Relaxed structures from a DFT study of F on S's site in free-standing monolayer MoS2 (2H) under 2% biaxial compression

They can include metastable forms and reference structures, such as a clean host or a free molecule. Learned potentials proposed many of the starting structures, and made any amorphous part.

A slab (FMo36S71, charge +2, net moment 1 μB), relaxed in r2SCAN+rVV10:
108
Lattice="18.6531 0 0 -9.3265 16.154 0 0 0 19" pbc="T T F"
S 0 1.794 7.873
S 3.114 1.818 7.914
S 15.543 1.816 7.912
S -1.575 4.482 7.914
S 1.577 4.479 7.914
S -0.002 7.176 7.937
S -7.786 15.241 7.915
S 7.79 15.243 7.912
S -4.667 15.256 7.938
S 4.666 15.257 7.94
S 6.221 1.8 7.953
S 9.326 1.798 7.96
S 12.436 1.804 7.952
S 4.669 4.49 7.952
S 7.775 4.493 7.965
S 10.882 4.489 7.964
S 13.981 4.491 7.954
S -3.113 7.175 7.951
S 3.116 7.178 7.953
S 6.224 7.178 7.965
S 9.324 7.178 7.97
S 12.432 7.182 7.965
S -4.67 9.868 7.96
S -1.556 9.871 7.954
S 1.56 9.868 7.952
S 4.666 9.869 7.96
S 7.775 9.871 7.964
S 10.882 9.867 7.966
S -6.222 12.562 7.952
S -3.11 12.562 7.954
S -0.002 12.563 7.953
S 3.113 12.566 7.952
S 6.226 12.558 7.952
S 9.326 12.555 7.953
S -1.554 15.262 7.953
S 1.558 15.258 7.953
Mo 0.001 0.01 9.46
Mo 3.087 0.016 9.493
Mo 6.207 0.001 9.526
Mo 9.33 0 9.534
Mo 12.444 0.009 9.525
Mo 15.572 0.015 9.493
Mo -1.544 2.687 9.46
Mo 1.544 2.685 9.461
Mo 4.655 2.693 9.526
Mo 7.77 2.696 9.539
Mo 10.883 2.692 9.539
Mo 14.004 2.69 9.526
Mo 0.003 5.356 9.493
Mo 3.105 5.376 9.526
Mo 6.214 5.382 9.542
Mo 9.33 5.383 9.547
Mo 12.436 5.386 9.542
Mo 15.548 5.376 9.526
Mo -4.658 8.072 9.539
Mo -1.554 8.067 9.525
Mo 1.551 8.066 9.525
Mo 4.667 8.073 9.539
Mo 7.772 8.08 9.547
Mo 10.879 8.075 9.547
Mo -6.219 10.775 9.539
Mo -3.114 10.766 9.534
Mo 0.005 10.764 9.53
Mo 3.111 10.772 9.534
Mo 6.219 10.77 9.539
Mo 9.328 10.769 9.542
Mo -4.671 13.466 9.526
Mo -1.556 13.467 9.53
Mo 1.556 13.461 9.53
Mo 4.676 13.464 9.525
Mo 7.778 13.474 9.526
Mo 10.875 13.468 9.526
F -0.002 1.793 10.704
S 3.059 1.802 11.073
S 6.206 1.793 11.108
S 9.326 1.792 11.116
S 12.451 1.796 11.109
S 15.599 1.799 11.074
S -1.533 4.442 11.072
S 1.535 4.438 11.073
S 4.652 4.48 11.112
S 7.769 4.486 11.123
S 10.887 4.482 11.123
S 13.999 4.48 11.11
S -0.002 7.145 11.091
S -3.098 7.166 11.11
S 3.101 7.169 11.108
S 6.216 7.176 11.123
S 9.324 7.178 11.127
S 12.441 7.18 11.123
S -4.664 9.871 11.116
S -1.552 9.865 11.106
S 1.556 9.861 11.108
S 4.66 9.872 11.116
S 7.772 9.879 11.124
S 10.884 9.875 11.122
S -6.223 12.579 11.11
S -3.113 12.569 11.106
S -0.001 12.563 11.107
S 3.117 12.573 11.107
S 6.227 12.576 11.109
S 9.325 12.575 11.111
S -7.801 15.298 11.072
S -4.693 15.272 11.092
S -1.562 15.262 11.108
S 1.566 15.258 11.107
S 4.693 15.273 11.088
S 7.804 15.3 11.074

A slab (FMo36S71, charge +1), relaxed in r2SCAN+rVV10:
108
Lattice="18.6531 0 0 -9.3265 16.154 0 0 0 19" pbc="T T F"
S 0.002 1.794 7.878
S 3.115 1.816 7.919
S 15.542 1.817 7.917
S -1.575 4.48 7.918
S 1.576 4.479 7.919
S 0 7.177 7.941
S -7.787 15.242 7.92
S 7.791 15.242 7.918
S -4.664 15.257 7.943
S 4.667 15.257 7.94
S 6.219 1.801 7.955
S 9.327 1.799 7.96
S 12.436 1.801 7.952
S 4.671 4.491 7.955
S 7.775 4.49 7.964
S 10.879 4.49 7.963
S 13.983 4.491 7.954
S -3.115 7.177 7.953
S 3.115 7.176 7.954
S 6.222 7.179 7.964
S 9.327 7.179 7.967
S 12.432 7.18 7.963
S -4.667 9.869 7.961
S -1.557 9.869 7.955
S 1.557 9.869 7.954
S 4.667 9.869 7.96
S 7.774 9.868 7.964
S 10.88 9.868 7.964
S -6.223 12.56 7.955
S -3.112 12.563 7.955
S 0 12.564 7.955
S 3.112 12.563 7.953
S 6.224 12.56 7.953
S 9.327 12.555 7.954
S -1.555 15.259 7.955
S 1.556 15.259 7.954
Mo 0.002 0.012 9.465
Mo 3.086 0.014 9.498
Mo 6.21 0.005 9.527
Mo 9.327 0.002 9.533
Mo 12.445 0.005 9.525
Mo 15.57 0.014 9.495
Mo -1.543 2.686 9.464
Mo 1.545 2.686 9.465
Mo 4.655 2.693 9.528
Mo 7.77 2.694 9.538
Mo 10.885 2.694 9.537
Mo 14 2.693 9.526
Mo -3.105 5.376 9.527
Mo 0 5.356 9.496
Mo 3.105 5.375 9.528
Mo 6.218 5.384 9.54
Mo 9.327 5.384 9.544
Mo 12.436 5.384 9.54
Mo -1.555 8.067 9.526
Mo 1.555 8.067 9.526
Mo 4.663 8.073 9.538
Mo 7.772 8.076 9.544
Mo 10.881 8.076 9.544
Mo 13.99 8.073 9.538
Mo -3.111 10.767 9.534
Mo 0 10.765 9.53
Mo 3.111 10.768 9.533
Mo 6.221 10.771 9.537
Mo 9.327 10.769 9.541
Mo 12.432 10.77 9.539
Mo -7.777 13.469 9.528
Mo -4.672 13.466 9.528
Mo -1.557 13.463 9.531
Mo 1.558 13.463 9.53
Mo 4.673 13.466 9.525
Mo 7.779 13.469 9.527
F 0.002 1.794 10.712
S 3.061 1.801 11.076
S 6.206 1.794 11.109
S 9.328 1.793 11.113
S 12.449 1.794 11.106
S 15.594 1.8 11.074
S -1.534 4.442 11.074
S 1.534 4.441 11.075
S 4.656 4.483 11.111
S 7.77 4.485 11.12
S 10.884 4.484 11.119
S 13.998 4.482 11.109
S 0 7.147 11.091
S -3.102 7.168 11.107
S 3.102 7.169 11.108
S 6.215 7.178 11.12
S 9.327 7.179 11.122
S 12.438 7.178 11.119
S -4.662 9.871 11.114
S -1.553 9.863 11.106
S 1.553 9.863 11.106
S 4.663 9.872 11.113
S 7.771 9.875 11.12
S 10.881 9.874 11.12
S -6.224 12.575 11.109
S -3.115 12.569 11.107
S 0.001 12.564 11.106
S 3.116 12.569 11.105
S 6.224 12.575 11.107
S 9.327 12.573 11.111
S -7.801 15.297 11.075
S -4.69 15.272 11.093
S -1.561 15.259 11.107
S 1.563 15.259 11.105
S 4.692 15.272 11.089
S 7.803 15.297 11.074

A slab (FMo36S71, net moment 1 μB), relaxed in r2SCAN+rVV10:
108
Lattice="18.6531 0 0 -9.3265 16.154 0 0 0 19" pbc="T T F"
S 0 1.794 7.902
S 3.157 1.783 7.861
S 6.241 1.792 7.938
S 15.544 1.811 7.943
S -1.578 4.463 7.944
S 1.569 4.534 7.861
S 4.681 4.497 7.929
S -0.009 7.184 7.947
S 3.118 7.2 7.938
S -7.805 15.248 7.944
S -4.663 15.245 7.946
S 7.786 15.247 7.943
S 9.335 1.796 7.964
S 12.437 1.798 7.966
S 7.786 4.491 7.96
S 10.887 4.491 7.977
S 13.987 4.489 7.975
S -3.115 7.171 7.977
S 6.228 7.189 7.96
S 9.334 7.183 7.98
S 12.436 7.18 7.986
S -4.668 9.869 7.985
S -1.561 9.87 7.971
S 1.553 9.877 7.959
S 4.669 9.878 7.964
S 7.779 9.874 7.977
S 10.882 9.871 7.986
S -6.228 12.563 7.977
S -3.113 12.558 7.971
S -0.002 12.563 7.966
S 3.11 12.565 7.963
S 6.222 12.563 7.966
S 9.327 12.56 7.975
S -1.55 15.252 7.959
S 1.556 15.256 7.963
S 4.662 15.255 7.954
Mo 1.6 2.717 9.361
Mo 3.091 0.012 9.493
Mo 6.215 0.004 9.523
Mo 9.327 0 9.539
Mo 12.44 0.001 9.538
Mo 15.556 0.006 9.517
Mo 18.637 0.024 9.504
Mo 4.667 2.688 9.489
Mo 7.773 2.692 9.533
Mo 10.884 2.691 9.548
Mo 13.994 2.689 9.543
Mo 17.111 2.666 9.504
Mo 0.002 5.361 9.494
Mo 3.107 5.389 9.489
Mo 6.221 5.386 9.526
Mo 15.552 5.367 9.55
Mo -1.552 8.069 9.542
Mo 1.557 8.071 9.523
Mo 4.664 8.077 9.533
Mo 0 10.766 9.542
Mo 3.109 10.769 9.539
Mo 6.219 10.772 9.547
Mo -4.668 13.466 9.541
Mo -1.556 13.462 9.542
Mo 1.555 13.462 9.541
Mo 4.667 13.464 9.538
Mo 7.772 13.466 9.543
Mo 10.87 13.476 9.55
Mo 9.329 5.384 9.551
Mo 12.438 5.382 9.559
Mo -4.661 8.072 9.561
Mo 7.773 8.078 9.551
Mo 10.883 8.077 9.563
Mo -6.221 10.773 9.561
Mo -3.109 10.768 9.554
Mo 9.327 10.772 9.559
F -0.196 1.682 10.835
S 3.045 1.818 11.038
S 1.543 4.418 11.038
S 6.197 1.8 11.095
S 9.321 1.793 11.117
S 12.441 1.79 11.121
S 15.573 1.793 11.098
S -1.514 4.442 11.092
S 4.647 4.478 11.074
S 7.762 4.483 11.115
S 10.88 4.482 11.131
S 13.999 4.477 11.13
S 0.01 7.146 11.092
S -3.095 7.165 11.126
S 3.103 7.158 11.095
S 6.21 7.172 11.114
S 9.322 7.177 11.133
S 12.439 7.176 11.139
S -4.661 9.873 11.135
S -1.549 9.864 11.123
S 1.556 9.859 11.111
S 4.659 9.867 11.117
S 7.767 9.873 11.131
S 10.88 9.876 11.139
S -6.223 12.583 11.126
S -3.112 12.573 11.123
S 0 12.564 11.118
S 3.111 12.565 11.116
S 6.216 12.57 11.121
S 9.323 12.577 11.13
S -7.79 15.313 11.092
S -4.686 15.281 11.092
S -1.564 15.263 11.111
S 1.557 15.257 11.116
S 4.679 15.265 11.107
S 7.786 15.281 11.098

A slab (FMo36S71, net moment 1 μB), relaxed in r2SCAN+rVV10:
108
Lattice="18.6531 0 0 -9.3265 16.154 0 0 0 19" pbc="T T F"
S -0.002 1.796 7.902
S 3.108 1.811 7.943
S 12.412 1.792 7.939
S 15.494 1.784 7.861
S -1.57 4.536 7.861
S 1.577 4.463 7.944
S 13.971 4.498 7.93
S -3.119 7.201 7.939
S 0.008 7.185 7.947
S -7.786 15.249 7.943
S 4.662 15.246 7.947
S 7.804 15.248 7.944
S 6.216 1.799 7.966
S 9.318 1.796 7.966
S 4.666 4.49 7.975
S 7.767 4.491 7.977
S 10.867 4.492 7.962
S 3.114 7.171 7.977
S 6.217 7.181 7.986
S 9.319 7.184 7.981
S 12.425 7.189 7.962
S -4.669 9.879 7.966
S -1.553 9.878 7.96
S 1.56 9.871 7.971
S 4.667 9.87 7.985
S 7.771 9.872 7.986
S 10.875 9.875 7.978
S -6.222 12.563 7.966
S -3.11 12.565 7.965
S 0.001 12.563 7.968
S 3.112 12.559 7.971
S 6.227 12.564 7.977
S 9.326 12.56 7.975
S -4.662 15.256 7.955
S -1.556 15.257 7.964
S 1.55 15.252 7.96
Mo 17.051 2.72 9.36
Mo 0.015 0.024 9.503
Mo 3.097 0.007 9.517
Mo 6.213 0.002 9.539
Mo 9.326 0 9.541
Mo 12.438 0.004 9.524
Mo 15.563 0.013 9.494
Mo 1.541 2.667 9.504
Mo 4.658 2.69 9.543
Mo 7.768 2.692 9.548
Mo 10.879 2.692 9.535
Mo 13.986 2.688 9.491
Mo -3.108 5.39 9.491
Mo -0.002 5.362 9.494
Mo 3.101 5.368 9.549
Mo 12.432 5.386 9.528
Mo -4.664 8.078 9.535
Mo -1.557 8.072 9.524
Mo 1.552 8.07 9.542
Mo -6.219 10.773 9.548
Mo -3.11 10.77 9.541
Mo 0 10.767 9.543
Mo -7.772 13.467 9.543
Mo -4.667 13.465 9.539
Mo -1.556 13.462 9.542
Mo 1.556 13.462 9.543
Mo 4.668 13.467 9.542
Mo 7.783 13.477 9.549
Mo 6.214 5.383 9.559
Mo 9.324 5.385 9.552
Mo 4.661 8.072 9.56
Mo 7.77 8.078 9.563
Mo 10.879 8.079 9.552
Mo 3.109 10.769 9.554
Mo 6.22 10.774 9.56
Mo 9.326 10.773 9.559
F 0.194 1.683 10.834
S 15.608 1.819 11.038
S -1.543 4.42 11.038
S 3.08 1.794 11.098
S 6.211 1.791 11.121
S 9.331 1.794 11.119
S 12.456 1.8 11.097
S 1.514 4.443 11.092
S 4.654 4.477 11.129
S 7.772 4.483 11.131
S 10.89 4.484 11.116
S 14.006 4.478 11.076
S -0.01 7.146 11.092
S -3.103 7.159 11.096
S 3.095 7.165 11.126
S 6.214 7.176 11.139
S 9.33 7.177 11.133
S 12.443 7.173 11.116
S -4.66 9.868 11.119
S -1.556 9.86 11.112
S 1.549 9.864 11.123
S 4.661 9.873 11.135
S 7.773 9.877 11.139
S 10.885 9.874 11.131
S -6.217 12.572 11.121
S -3.112 12.566 11.117
S 0 12.564 11.119
S 3.113 12.573 11.123
S 6.223 12.583 11.126
S 9.33 12.577 11.129
S -7.786 15.283 11.097
S -4.68 15.266 11.107
S -1.558 15.258 11.117
S 1.564 15.264 11.112
S 4.687 15.282 11.092
S 7.791 15.314 11.092

A slab (FMo36S71, charge +1), relaxed in HSE06:
108
Lattice="18.5239 0 0 -9.262 16.0422 0 0 0 19" pbc="T T F"
S 0.001 1.783 7.888
S 3.092 1.805 7.927
S 15.434 1.805 7.925
S -1.565 4.448 7.926
S 1.565 4.448 7.926
S 0 7.127 7.947
S -7.735 15.137 7.927
S 7.737 15.136 7.925
S -4.633 15.152 7.948
S 4.634 15.153 7.946
S 6.176 1.789 7.96
S 9.262 1.787 7.965
S 12.348 1.789 7.958
S 4.639 4.46 7.96
S 7.721 4.459 7.969
S 10.804 4.46 7.969
S 13.886 4.461 7.959
S -3.094 7.128 7.959
S 3.094 7.128 7.959
S 6.179 7.13 7.969
S 9.262 7.13 7.973
S 12.345 7.13 7.969
S -4.635 9.801 7.966
S -1.546 9.801 7.959
S 1.546 9.801 7.959
S 4.635 9.801 7.965
S 7.721 9.8 7.969
S 10.804 9.8 7.97
S -6.179 12.473 7.96
S -3.091 12.476 7.96
S 0 12.477 7.959
S 3.091 12.476 7.958
S 6.18 12.473 7.958
S 9.263 12.468 7.959
S -1.544 15.154 7.959
S 1.544 15.154 7.958
Mo 0.001 0.01 9.466
Mo 3.064 0.014 9.497
Mo 6.167 0.005 9.524
Mo 9.262 0.002 9.529
Mo 12.358 0.005 9.521
Mo 15.461 0.014 9.495
Mo -1.535 2.669 9.466
Mo 1.536 2.669 9.466
Mo 4.623 2.675 9.525
Mo 7.716 2.676 9.535
Mo 10.809 2.675 9.534
Mo 13.902 2.675 9.523
Mo -3.084 5.339 9.524
Mo 0 5.32 9.496
Mo 3.084 5.34 9.524
Mo 6.175 5.347 9.537
Mo 9.262 5.347 9.541
Mo 12.35 5.347 9.537
Mo -1.544 8.012 9.523
Mo 1.544 8.012 9.522
Mo 4.631 8.018 9.534
Mo 7.719 8.021 9.542
Mo 10.806 8.021 9.542
Mo 13.893 8.018 9.535
Mo -3.089 10.694 9.53
Mo 0 10.691 9.526
Mo 3.089 10.694 9.529
Mo 6.178 10.696 9.534
Mo 9.262 10.695 9.537
Mo 12.347 10.696 9.535
Mo -7.723 13.375 9.525
Mo -4.639 13.373 9.524
Mo -1.546 13.37 9.527
Mo 1.547 13.37 9.526
Mo 4.64 13.373 9.521
Mo 7.724 13.375 9.524
F 0.001 1.782 10.706
S 3.045 1.788 11.066
S 6.164 1.782 11.097
S 9.263 1.781 11.101
S 12.361 1.781 11.095
S 15.48 1.787 11.065
S -1.526 4.416 11.066
S 1.527 4.416 11.065
S 4.625 4.453 11.099
S 7.716 4.454 11.108
S 10.809 4.454 11.108
S 13.9 4.452 11.098
S -3.081 7.12 11.096
S 0 7.101 11.08
S 3.081 7.121 11.096
S 6.172 7.129 11.108
S 9.262 7.13 11.112
S 12.352 7.128 11.108
S -4.63 9.804 11.102
S -1.542 9.796 11.094
S 1.543 9.796 11.093
S 4.63 9.805 11.101
S 7.718 9.807 11.108
S 10.806 9.807 11.109
S -6.18 12.487 11.097
S -3.093 12.482 11.094
S 0.001 12.477 11.093
S 3.094 12.482 11.093
S 6.18 12.487 11.095
S 9.262 12.485 11.099
S -7.744 15.186 11.066
S -4.656 15.166 11.081
S -1.55 15.153 11.094
S 1.552 15.153 11.093
S 4.657 15.166 11.078
S 7.745 15.186 11.065

A slab (FMo36S71, net moment 1 μB), relaxed in HSE06:
108
Lattice="18.5239 0 0 -9.262 16.0422 0 0 0 19" pbc="T T F"
S -0.001 1.782 7.924
S 3.14 1.764 7.869
S 6.199 1.777 7.945
S 1.554 4.511 7.869
S 4.648 4.466 7.936
S 3.095 7.153 7.945
S 9.271 1.782 7.971
S 12.352 1.786 7.975
S 15.44 1.799 7.962
S -1.568 4.43 7.962
S 7.732 4.46 7.966
S 10.812 4.46 7.984
S 13.891 4.458 7.986
S -3.094 7.121 7.988
S -0.011 7.135 7.959
S 6.185 7.14 7.966
S 9.27 7.134 7.986
S 12.35 7.131 7.994
S -4.636 9.801 7.994
S -1.551 9.802 7.981
S 1.541 9.81 7.968
S 4.636 9.812 7.971
S 7.725 9.807 7.984
S 10.807 9.804 7.994
S -6.185 12.476 7.988
S -3.092 12.471 7.981
S -0.002 12.476 7.975
S 3.088 12.479 7.972
S 6.179 12.477 7.975
S 9.263 12.474 7.986
S -7.753 15.143 7.962
S -4.632 15.138 7.959
S -1.54 15.145 7.968
S 7.735 15.145 7.962
S 1.545 15.15 7.972
S 4.631 15.151 7.966
Mo 1.599 2.705 9.36
Mo 3.07 0.009 9.502
Mo 6.172 0.003 9.524
Mo 9.262 0 9.539
Mo 12.353 0.001 9.539
Mo 15.446 0.005 9.525
Mo 18.508 0.021 9.519
Mo 16.99 2.649 9.519
Mo 4.637 2.669 9.489
Mo 7.72 2.673 9.531
Mo 10.809 2.673 9.546
Mo 13.896 2.671 9.547
Mo -0.002 5.327 9.502
Mo 6.178 5.349 9.523
Mo 9.264 5.347 9.548
Mo 3.086 5.354 9.489
Mo -1.543 8.015 9.545
Mo 1.545 8.017 9.524
Mo 4.632 8.023 9.531
Mo 7.719 8.023 9.548
Mo -0.001 10.693 9.543
Mo 3.087 10.695 9.539
Mo 6.176 10.697 9.547
Mo -4.636 13.372 9.545
Mo -1.546 13.369 9.543
Mo 1.544 13.369 9.541
Mo 4.634 13.371 9.539
Mo 7.718 13.372 9.547
Mo 12.352 5.346 9.559
Mo 15.442 5.332 9.554
Mo -4.63 8.017 9.562
Mo 10.807 8.022 9.562
Mo -6.178 10.698 9.562
Mo -3.088 10.694 9.555
Mo 9.262 10.697 9.559
Mo 10.795 13.381 9.554
F -0.215 1.658 10.85
S 3.031 1.808 11.032
S 1.538 4.393 11.032
S 6.156 1.788 11.086
S 9.256 1.781 11.107
S 12.351 1.778 11.113
S 15.455 1.78 11.098
S -1.508 4.42 11.091
S 4.616 4.448 11.064
S 13.899 4.447 11.124
S 7.708 4.453 11.103
S 10.803 4.451 11.121
S -3.076 7.118 11.121
S 0.01 7.101 11.088
S 3.083 7.111 11.086
S 6.167 7.122 11.103
S 9.257 7.126 11.122
S 12.351 7.127 11.131
S -4.629 9.804 11.128
S -1.538 9.797 11.116
S 1.545 9.792 11.103
S 4.627 9.799 11.108
S 7.713 9.803 11.121
S 10.804 9.806 11.131
S -6.179 12.493 11.121
S -3.09 12.485 11.116
S 0 12.477 11.11
S 3.089 12.478 11.108
S 6.172 12.481 11.113
S 9.257 12.486 11.125
S -7.732 15.201 11.091
S -4.65 15.174 11.088
S -1.552 15.158 11.103
S 1.545 15.152 11.107
S 4.642 15.157 11.102
S 7.726 15.168 11.098

A slab (FMo36S71, charge -1), relaxed in r2SCAN+rVV10:
108
Lattice="18.6531 0 0 -9.3265 16.154 0 0 0 19" pbc="T T F"
S 3.152 1.785 7.848
S 1.567 4.528 7.848
S -0.017 1.785 7.865
S 6.241 1.791 7.933
S 4.684 4.499 7.921
S -0.012 7.185 7.944
S 3.118 7.201 7.933
S -4.664 15.242 7.943
S 9.338 1.795 7.968
S 12.441 1.796 7.974
S 15.569 1.813 7.98
S -1.573 4.441 7.965
S 7.79 4.492 7.963
S 10.892 4.491 7.989
S 13.993 4.487 7.991
S -3.112 7.158 7.994
S 6.231 7.192 7.963
S 9.338 7.186 7.99
S 12.44 7.179 8.001
S -4.67 9.868 7.998
S -1.564 9.869 7.978
S 1.552 9.879 7.96
S 4.669 9.88 7.969
S 7.781 9.879 7.989
S 10.883 9.875 8.001
S -6.238 12.572 7.993
S -3.116 12.556 7.978
S -0.003 12.562 7.969
S 3.11 12.566 7.969
S 6.222 12.567 7.974
S 9.328 12.567 7.991
S -1.549 15.25 7.96
S -7.821 15.263 7.964
S 1.557 15.256 7.969
S 4.666 15.257 7.965
S 7.801 15.269 7.98
Mo 1.562 2.695 9.323
Mo 3.097 0.024 9.485
Mo 6.214 0.003 9.519
Mo 15.547 0.001 9.54
Mo -0.008 0.094 9.541
Mo -1.478 2.638 9.541
Mo 4.663 2.69 9.476
Mo 7.771 2.69 9.533
Mo 0.015 5.361 9.486
Mo 3.108 5.384 9.477
Mo 6.22 5.386 9.524
Mo -1.549 8.068 9.548
Mo 1.556 8.071 9.52
Mo 4.661 8.076 9.534
Mo -0.001 10.766 9.545
Mo 3.107 10.768 9.542
Mo -4.667 13.471 9.548
Mo -1.557 13.461 9.545
Mo 1.553 13.46 9.545
Mo 4.664 13.465 9.547
Mo -0.001 16.152 9.542
Mo 3.112 16.152 9.547
Mo 10.884 2.687 9.555
Mo 13.988 2.691 9.556
Mo 9.33 5.384 9.558
Mo 12.443 5.381 9.573
Mo 15.554 5.354 9.568
Mo -4.657 8.07 9.575
Mo 7.773 8.08 9.558
Mo 10.885 8.079 9.576
Mo -6.22 10.778 9.575
Mo -3.109 10.769 9.563
Mo 6.216 10.774 9.556
Mo 9.327 10.777 9.573
Mo 7.77 13.46 9.556
Mo 10.86 13.485 9.568
S 3.015 1.827 11.021
S 1.536 4.388 11.021
F -0.351 1.594 11.068
S 6.186 1.8 11.09
S 9.316 1.791 11.12
S 12.437 1.786 11.133
S 15.574 1.793 11.108
S -1.483 4.436 11.11
S 4.641 4.474 11.065
S 7.757 4.481 11.115
S 10.879 4.479 11.139
S 14.002 4.472 11.148
S 0.018 7.139 11.09
S 3.098 7.148 11.091
S -3.086 7.158 11.137
S 6.206 7.169 11.116
S 9.321 7.176 11.141
S -4.658 9.875 11.146
S -1.546 9.863 11.129
S 1.555 9.855 11.111
S 4.655 9.863 11.121
S 7.765 9.873 11.139
S -6.224 12.594 11.136
S -3.111 12.575 11.129
S -0.002 12.563 11.121
S 3.107 12.562 11.12
S 6.211 12.57 11.133
S 9.32 12.583 11.148
S -7.78 15.344 11.11
S -4.689 15.291 11.089
S -1.568 15.265 11.111
S 1.552 15.255 11.12
S 4.671 15.261 11.123
S 7.787 15.283 11.107
S 12.441 7.175 11.152
S 10.881 9.879 11.152

A slab (FMo36S71, charge -1, net moment 2 μB), relaxed in r2SCAN+rVV10:
108
Lattice="18.6531 0 0 -9.3265 16.154 0 0 0 19" pbc="T T F"
S 0 1.79 7.887
S 3.144 1.786 7.88
S 6.232 1.791 7.941
S 12.422 1.791 7.94
S 15.511 1.786 7.879
S -1.575 4.51 7.875
S 1.575 4.509 7.875
S 4.675 4.49 7.937
S 13.978 4.49 7.937
S -3.117 7.19 7.94
S 0 7.19 7.928
S 3.117 7.189 7.941
S -4.662 15.248 7.944
S 4.663 15.249 7.944
S -7.797 15.252 7.945
S 7.798 15.252 7.945
S 9.327 1.793 7.957
S 7.777 4.488 7.959
S 10.877 4.488 7.958
S 6.223 7.184 7.962
S 9.327 7.183 7.971
S 12.431 7.184 7.962
S -4.668 9.876 7.965
S -1.557 9.879 7.953
S 1.558 9.879 7.953
S 4.668 9.876 7.965
S 7.775 9.875 7.974
S 10.879 9.875 7.974
S -6.224 12.566 7.966
S -3.11 12.563 7.959
S 0 12.565 7.958
S 3.111 12.563 7.959
S 6.225 12.566 7.966
S 9.327 12.563 7.97
S -1.551 15.253 7.954
S 1.552 15.253 7.954
Mo 1.58 2.695 9.392
Mo 17.074 2.698 9.392
Mo 0 0.026 9.518
Mo 3.098 0.007 9.501
Mo 6.217 0 9.523
Mo 12.437 0.001 9.522
Mo 15.557 0.007 9.501
Mo 4.664 2.684 9.499
Mo 7.771 2.69 9.532
Mo 10.883 2.689 9.531
Mo 13.99 2.684 9.499
Mo -3.104 5.38 9.498
Mo 0 5.366 9.471
Mo 3.104 5.38 9.498
Mo 6.218 5.382 9.53
Mo 9.327 5.382 9.541
Mo 12.436 5.382 9.529
Mo -4.661 8.075 9.534
Mo -1.553 8.075 9.516
Mo 1.554 8.075 9.516
Mo 4.661 8.075 9.534
Mo 7.771 8.078 9.547
Mo 10.882 8.078 9.547
Mo -6.218 10.773 9.546
Mo -3.108 10.77 9.537
Mo 0 10.768 9.531
Mo 3.108 10.77 9.537
Mo 6.219 10.773 9.546
Mo -7.777 13.471 9.542
Mo -4.663 13.465 9.534
Mo -1.555 13.461 9.534
Mo 1.556 13.461 9.534
Mo 4.663 13.465 9.534
Mo 7.778 13.471 9.542
Mo 0 16.152 9.532
Mo 9.327 10.773 9.552
F -0.001 1.59 10.915
S -1.524 4.426 11.043
S 1.524 4.425 11.043
S 3.051 1.809 11.057
S 6.201 1.794 11.098
S 9.327 1.792 11.109
S 12.454 1.795 11.098
S 15.604 1.81 11.056
S 4.645 4.475 11.083
S 7.766 4.482 11.112
S 10.888 4.482 11.112
S 14.009 4.474 11.082
S 0 7.145 11.072
S -3.095 7.159 11.095
S 3.095 7.158 11.095
S 6.21 7.171 11.114
S 9.327 7.175 11.121
S 12.444 7.171 11.114
S -4.658 9.868 11.116
S -1.551 9.86 11.106
S 1.551 9.86 11.106
S 4.658 9.868 11.116
S 7.77 9.874 11.125
S 10.884 9.874 11.125
S -6.217 12.577 11.116
S -3.109 12.567 11.113
S 0.001 12.562 11.11
S 3.11 12.567 11.113
S 6.218 12.576 11.116
S 9.327 12.577 11.125
S -7.778 15.293 11.097
S -4.68 15.273 11.093
S -1.56 15.26 11.106
S 1.561 15.26 11.106
S 4.681 15.273 11.092
S 7.779 15.292 11.097
